Simulation summary

r2SCAN+U gives V4SiO10 [P42/m] a density of 4.62 g cm⁻³ and a decomposition energy ΔEd (compound minus competing phases) of 63 meV atom⁻¹.

r2SCAN+rVV10 gives NiTi2Te5 [P-3m1] (remark: the magnetic order is undecided) a largest atom-resolved magnetic moment of 0.30 μ_B, a saturation magnetisation μ_0M_s of 0.00 T, an absolute DOS spin polarization at EF of 0.00 % and an energy advantage of parallel spin alignment over the best alternative arrangement of -1 meV per magnetic atom.

r2SCAN+rVV10 gives AgSbSe [Pbca] a cell volume per atom of 25.6 Å3/atom.

r²SCAN gives CoMnGe2 [P63/mmc] a net magnetic moment μ of 0.00 μB/atom.

r2SCAN+rVV10 gives Zn5CN2 [C222] a formation energy from the elements of -0.04 eV atom⁻¹.

r2SCAN+DMFT at 600 K with a fixed double counting gives Pd8Sb [I4/mmm] a minimum of the magnetic-ion character at the VBM and at the CBM (DMFT, 0 if gapless or if the gap is set by a wide band) of 0.00 %.

r2SCAN+rVV10 gives tin carbide (SnC) [P-1] a net magnetic moment μ of 0.00 μB/atom.

the RPA on formation and cohesion (on r2SCAN's orbitals) predicts that BaK2Te2 [P-3m1] has a formation energy from exact exchange plus RPA correlation (EXX+RPA) of -1.52 eV atom⁻¹.

HSEsol gives Hg3AuSi2OF13 [P1] a calculated band-gap energy of 2.56 eV.

r²SCAN gives the (021) surface plane of calcium scandate (CaSc2O4) [Pmmn] a surface energy σ of 1.12 J m-2.

r²SCAN predicts that PtPd6Mg2 [P42/mnm] (remark: the magnetic order is undecided) has a net magnetic moment μ of 0.06 μB/atom.

r²SCAN predicts that SnTi3Ho [Pmma] has a density of 6.69 g cm⁻³, a decomposition energy ΔEd (compound minus competing phases) of 22 meV atom⁻¹ and a density of states at the Fermi energy of 0.68 per eV per atom.

r2SCAN+rVV10 gives CuPdSb2 [P-3m1] a cell volume per atom of 19.8 Å3/atom.

LDA gives PaPt2Sn [P63/mmc] a net magnetic moment μ of 0.00 μB/atom.

HSE06 predicts that scandium(III) oxide (Sc2O3) [R-3c] has a calculated band-gap energy of 6.03 eV. In experiments on Sc2O3 (Ia-3), the band gap is 6.0 eV (approximate).

HSE06 gives NaAgCuAuS2 [Cc] a formation energy from the elements of -0.49 eV atom⁻¹.